The reaction Ru(dmbd)(CO)3 → C9H9O3Ru* + H* (by C-H scission; Ru(dmbd)(CO)3 = tricarbonyl(2,3-dimethylbutadiene)ruthenium) at a full inhibitor layer of acetylacetone (enol) (bound by Hacac → C5H7O2* + ½ H2; 2.5 per nm²) on clean Ru(0001) (lateral cell area: 1.57 nm²) was studied in rev-vdW-DF2//r2SCAN+rVV10 (remark: not checked against measurements; a product has no bond to the surface, and might desorb), where its reaction energy with the products still adsorbed, referenced to the separated reactants equals 0.55 eV.